Calculated properties

formula & symmetry & method & remark & magnetic moment per atom [μB/atom] \\
\hline
Ir$_{2}$Ag$_{2}$O$_{5}$ & Cm & DFT-r2SCAN & - & 0.00 \\
ScZnLiN$_{2}$ & P3m1 & DFT-r2SCAN & - & 0.00 \\
Hf$_{2}$C & P4$_{2}$/mnm & DFT-r2SCAN & - & 0.00 \\
Sc3BSe6 & Pnma & r2SCAN+rVV10 & - & 0.00 \\
V2AlAs3 & Amm2 & r2SCAN+rVV10 & the magnetic order is undecided & 0.05 \\
GaSbO4 & I41/a & DFT-r2SCAN & - & 0.00 \\
VNbTe$_{4}$ & P-3m1 & DFT-r2SCAN & the magnetic order is undecided & 0.29 \\
In$_{2}$MgSr$_{2}$N$_{4}$ & P2$_{1}$/m & DFT-r2SCAN & - & 0.00 \\